First-principles data

According to HSE06, monoclinic PtZn₂Ag₂ in Cm has a theoretical bandgap energy of 0.00 eV.
According to LDA (VWN), hexagonal tin ditelluride (SnTe₂) in P6₃mc (-1% biaxial strain in the (0001) plane) has a theoretical bandgap energy of 0.00 eV.
At the PBE0 level, monoclinic LuTaS₄ in P2/c shows a theoretical bandgap energy of 2.42 eV.
According to HSE06, trigonal HgAsSb in P3m1 (+2% biaxial strain in the (0001) plane, other dimensions held) has a theoretical bandgap energy of 0.00 eV.
According to DD-RSH-CAM, monoclinic Al₂SSe₂ in Cc (+1% uniaxial strain along [001], other dimensions held) has a theoretical bandgap energy of 4.14 eV.
At the HSE06 level, WCoNi2Ge2 in P4mm (on the lattice of WPdNi2Ge2) shows a theoretical bandgap energy of 0.00 eV.
According to DSH, Cs6H4ClF in C2/m has a theoretical bandgap energy of 5.61 eV.
According to r2SCAN, thiourea (CH4N2S) in Pnma (+2.4% uniaxial strain along [001]) has a theoretical bandgap energy of 3.82 eV.
At the r2SCAN+rVV10 level, cinnabar-type mercury(II) selenide (+2.4% shear strain between [11-20] and [1-100]) shows a theoretical bandgap energy of 0.97 eV. In the lab, unstrained HgSe (F-43m) shows a band gap of 0.0 eV (zero-gap material).
At the r2SCAN+D3(BJ) level, triclinic C₁₀H₄Cl₅NO₂S in P-1 (-3% uniaxial strain along [001], other dimensions held) shows a theoretical bandgap energy of 2.31 eV.
According to HSE06, orthorhombic silicon(IV) oxide (SiO₂) in P2₁2₁2₁ (+1% biaxial strain in the (010) plane) has a theoretical bandgap energy of 7.48 eV. Experimentally, unstrained SiO2 (amorphous, fused silica) has a band gap of 9.0 eV (298 K).
According to evGW0@PBEsol, Cs2InBiBr6 in Fm-3m has a theoretical bandgap energy of 1.61 eV.